When B11 TiAu (P4/nmm) is calculated with DFT-PBEsol, the ab-plane electron-phonon resistivity at 300 K is 12.52 μΩ cm, the ρ_ph(300 K) along c is 29.72 μΩ cm, the electron-phonon interaction constant lambda is 0.229 and the electron mean free path λ (300 K) is 9.135 nm.
When Mg2ZnO3 (I4/mmm, no. 139) (+0.75% biaxial strain parallel to (001)) is calculated with DFT-PBE, the hole conductivity effective mass (directional harmonic mean) is 0.852 mₑ.
When Ga3BP4 (P-43m) is calculated with PET-OMAD-S (machine-learned potential), the incompressibility is 96 GPa.
When zinc-blende CdSe (F-43m) (+0.5% biaxial strain in the (001) plane) is calculated with PBEsol on HSE06 bands with spin–orbit coupling, the direction-averaged μ_e at 300 K is 755.9 cm2/V·s, the mean electron mobility in the plane of strain at 300 K is 756.9 cm2/V·s, the 300 K electron mobility, perpendicular to the plane of strain is 754.0 cm2/V·s, the isotropically averaged hole mobility (T = 300 K) is 51.03 cm2/V·s, the μ_p (∥ strained plane, avg., 300 K) is 48.70 cm2/V·s and the hole mobility μ_h normal to the plane of strain at 300 K is 55.70 cm2/V·s. Experiment gives unstrained CdSe (zincblende, F-43m) a hole mobility of 10 cm²/(V s) (intrinsic). Experiment gives unstrained CdSe (β, F-43m) an electron mobility of 500 cm²/(V s) (single crystal, 300 K, largest measured, nearly pure).